Calculated properties

r2SCAN gives a (110) slab of alpha-V2Zn3O8 (O termination above half a plane of O and ZnVO) a calculated Eg,surf of 2.82 eV. r²SCAN with HSE06 band edges gives the Ba self-interstitial (Ba(i)) in In2BaO4 in P2_1/c (remark: further charges may be stable) a number of singly occupied orbitals in the +2 charge state of 0.00 and a number of singly occupied orbitals in the +1 charge state of 1.